[GGA-PBE] Al₂Hf₅C₃ in R-3m, N_C center (site 2 of 2), on 1 of 9 sublattice sites: DOS within ~0.4 eV of E_F = 0.285 states/eV per atom
[GGA-PBEsol] lithium aluminum disulfide (LiAlS₂) in R3m, Pb_Al center, on 1 of 7 sublattice sites: cell parameter a = 3.788 angstrom, c-axis lattice parameter = 19.50 angstrom, average nearest-neighbor distance at the 4-coordinate dopant site = 2.758 angstrom, volume change per atom = 3.734 %
[GGA-PBEsol] MoPt2-type VPt2 in Immm, (010) surface, 3.8 Å film: computed E_gap = 0.0 eV
[PBE+D3(BJ)] Bi₂Sb₂S₃TeSe₂ in Cm: average electron effective mass = 0.17 m_e
[GGA-PBEsol] inverse Heusler RuMn₂Si (remark: doubtful): DOS within ~0.2 eV of E_F = 0.315 states/eV per atom, average band velocity magnitude at E_F = 2.387 10⁵ m/s, spin polarization P close to the Fermi level = 79.65 %, maximum local spin moment = 2.513 Bohr magnetons
[GGA-PBEsol] TiZrHfN₃ in Imm2, neutral Va_N center (site 3 of 3), pure-element reservoirs, 30-atom supercell (remark: doubtful): formation enthalpy = 3.3 eV
[GGA-PBE] MnP-type nickel monosilicide, (100) slab, 7.8 Å thick film: work function = 4.8 eV [observed: NiSi (Pnma): work function 4.82 eV]
[GGA-PBEsol] rock-salt stannous selenide, neutral Snᵢ center, 32-atom cell, Se-rich growth conditions: formation enthalpy = 3.1 eV
[GGA-PBEsol] In2GaAl2As5 in R3m, (11-20) surface, 8.3 Å film: VBM depth below vacuum = 5.1 eV
[PBE0@PBE] Al₃PAs₂ in P3m1: computed E_g (direct) = 3.501 eV
[PET-MAD-S 1.6+D3(BJ) (machine-learned potential)] rock-salt sodium bromide, (001) slab, 8.9 Å thick film: γ_surf = 0.3 J/m^2 [observed: surface energy 0.178 J/m² ((001) face, extrapolated to 0 K, cleavage or contact angle)]
[GGA-PBE] Zr₂Hf₂N₃ in R3m, W_Hf center (6-fold site), on 1 of 8 sublattice sites (remark: doubtful): DOS within ~0.4 eV of E_F = 0.492 states/eV per atom
[revPBE] TaAlPbBaO₆ in F-43m: average electron effective mass = 0.45 m_e
[MACE-MPA-0 (machine-learned potential)] NbTaSc₂O₈ in Cm: max. Γ phonon freq. (computed cell) = 939.1 cm⁻¹
[GGA-PBEsol] SnInAu in R-3m, (0001) slab, 7.6 Å thick film: DOS within ~0.2 eV of E_F = 0.553 states/eV per atom
[PET-OMat-S (machine-learned potential)] Al₂Ga₅As₇ in Cm, neutral Va_Ga center (site 4 of 5), pure-element reservoirs, 42-atom supercell: formation enthalpy = 3.1 eV